Simulation summary

KHgAs (P6₃/mmc), mercury-site indium (In_Hg), 1 in every 8 substituted; r2SCAN meta-GGA; calculated E_LUMO − E_HOMO 0.000 eV
cotunnite-type ThS₂, sulfur-site arsenic (As_S) (12-fold site), 1 in every 16 substituted; r2SCAN meta-GGA; calculated E_LUMO − E_HOMO 0.000 eV
ordered W₀.₇₅Mo₀.₂₅Te₂ (Pmm2), neutral tungsten vacancy defect (Vac_W) (site 2 of 3), cell size N_atoms = 24; DFT (PBE); calculated E_LUMO − E_HOMO 0.000 eV
GeSb₄Te₄ (P3̄m1), antimony-site bismuth (Bi_Sb) (6-fold site), 1 in every 16 substituted; r2SCAN meta-GGA; calculated E_LUMO − E_HOMO 0.000 eV